Simulation summary

At the MACE-MPA-0 (machine-learned potential) level, ScAgTe2O8 [#65] shows a min. optical phonon freq. at Γ (imag. as negative) of 53.99 1/cm.

According to r2SCAN, FeCo2 [#12] has a total magnetic moment per atom of 2.2 μB per atom.

At the LDA (VWN) level, AuAl8 [#139] shows a N(E) within ~0.2 eV of EF of 0.338 states/eV per atom.

At the PBEsol level, a neutral vacant Ni site (site 1 of 4) in MnPt2Ni5 [#47] (32-atom cell) shows an average outward movement of the atoms coordinating the defect site of -0.020 Å and a largest displacement of a host atom of 0.056 Å.

At the r2SCAN level, CdZnSiGeAs4 [#82] shows a hole effective mass mh* harmonically averaged over directions of 0.143 m₀, a Voigt–Reuss–Hill shear modulus of 38.31 GPa, a VRH-averaged elastic modulus E of 96.84 GPa, a C11 of 105.3 GPa, a C12 of 49.02 GPa and a C13 of 52.10 GPa.

At the EAM (force field) level, the (1 0 0) surface of α-TiPd (13.6 Å film) shows a surface energy of 1.4 J/m2.

According to rVV10, CePd2Al3In5 [Cm] has a total magnetic moment per atom of 0.1 μB per atom.

At the r2SCAN+SOC level, the (0 1 0) surface of Sc2GaAlN4 [#12] (6.1 Å film) (remark: doubtful: it includes the strain energy of another functional's geometry) shows a surface energy of 2.4 J/m2.

At the HSE06 level, Ni2AgCu5 [Pmm2] shows a theoretical bandgap energy of 0.0 eV.

According to r2SCAN, the (1 1 0) surface of LaSb [#123] (8.8 Å film) has a surface energy of 0.7 J/m2.

According to BEEF-vdW, PbSi2Ge2O9 [#40] (remark: doubtful: it includes the strain energy of another functional's geometry) has a mixing energy relative to PbSi4O9 and PbGe4O9 in the P-6c2 structure of 27.99 meV per atom.

According to r2SCAN+SOC, La3PdGa3Ge2 [#189] has a N(E) within ~0.2 eV of EF of 0.408 states/eV per atom.

According to HSE06, a neutral vacant P site in CaPt3P [#6] (30-atom cell) has a N(E) within ~0.4 eV of EF of 0.268 states/eV per atom.

At the r2SCAN+SOC level, a Si dopant on an Al site (site 1 of 3) in Ga3Al3P5Sb [#156] (1 in 9) (remark: doubtful: it includes the strain energy of another functional's geometry) shows a substitution energy E_sub of 2.1 eV.

According to PBEsol, CeAu2Ge2 [#69] has a lattice parameter a of 6.174 Å, a lattice parameter b of 6.177 Å, a unit-cell parameter c of 10.45 Å, a ρ_calc of 11.32 g/cm3, a mean nearest-neighbor separation of 2.669 Å and an average distance from Ce to its 16 nearest neighbors of 3.360 Å.

At the PBEsol level, the (11-20) surface of FeIr2Pd [#160] (5.4 Å film) shows a total magnetic moment per atom of 0.7 μB per atom.

According to rVV10, a Ni dopant on a Nb site in 2H-NbS2 [#194] (1 in 8) (remark: doubtful: the cells may differ in a second way, such as a distortion that only some of them made, so their differences needn't come from the stated change) has a N(E) within ~0.4 eV of EF of 0.587 states/eV per atom.

According to HSE06, a C dopant on a N site (site 5 of 8) in W2Mo5CrN8 [#156] (12.5% C) has a N(E) within ~0.4 eV of EF of 0.332 states/eV per atom.

At the HSE06 level, 3R beta-CuCNS [#160] shows a theoretical largest Eg near the Fermi energy of 3.418 eV and a theoretical gap between the highest occupied and lowest unoccupied levels of 3.418 eV. In experiments on it, the optical gap is 3.6 eV (β, p-type, absorption edge at 345 nm, diffuse reflectance).

At the LDA level, the (0 1 0) surface of ordered CoSn0.5Ge0.5 [#14] (9.4 Å film) shows a N(E) within ~0.2 eV of EF of 0.749 states/eV per atom.

According to HSE06, La5Co2Ge [#69] has a N(E) within ~0.4 eV of EF of 0.738 states/eV per atom.

According to HSE06, a neutral vacant Zr site (site 2 of 2) in Zr2Ti2CrN5 [#107] (50-atom cell) (remark: not the ground state; doubtful) has a total spin moment ms of the cell of 14 Bohr magnetons.

At the LDA level, a (010) thin film of Ca2AlSi (about 11 Å thick (on the ordered crystal's own axes), with Zr for the outermost Ca) shows a N(E) within ~0.2 eV of EF of 1.074 states/eV per atom.

At the vdW-DF-cx level, Nb2O5 [#12] (remark: doubtful: it relaxed to a cell whose proportions differ from the given one's by over 8%) shows a theoretical bandgap energy of 2.3 eV. In experiments on Nb2O5 (phase not stated), the band gap is 3.4 eV (approximate).

According to PBEsol+DMFT, a neutral vacant Ag site (12-fold site) in Ti2AgCuAl2 [#38] (36-atom cell) has a maximum long-time d-shell magnetic moment in the paramagnetic phase of 0.779 Bohr magnetons and a largest instantaneous d-shell magnetic moment of 1.799 Bohr magnetons.

At the r2SCAN+D3(BJ)-ATM level, the (1 0 0) surface of YPdAs [#62] (10.4 Å film) shows a surface energy of 1.7 J/m2.

According to HSE06, the (1 0 1) surface of Nb5Se4 [#87] (6.4 Å film) (remark: doubtful: it includes the strain energy of another functional's geometry) has a surface energy of 1.3 J/m2.

At the PBEsol level, MgIn2P2 [P63/mmc] shows a min. optical phonon freq. at Γ (imag. as negative) of 34.42 1/cm.

According to r2SCAN, a neutral vacant O site (5-fold site) in Ba2CuWO6 [#139] (30-atom cell) has a total spin moment ms of the cell of 1 Bohr magnetons and a largest atomic spin magnetic moment of 0.401 Bohr magnetons.

At the r2SCAN level, PdAuSn8 [#13] shows an average distance from Pd to its 8 nearest neighbors of 2.812 Å.

According to r2SCAN+D3(BJ), a Pt dopant on a Zn site (6-fold site) in Hf3Zn3N [#227] (1 in 12) (remark: doubtful: it includes the strain energy of another functional's geometry) has a substitution energy E_sub of -1.7 eV.

At the HSEsol level, the (0 1 0) surface of Rb2In2As2O [#12] (10.7 Å film) shows an ionization potential of 4.4 eV.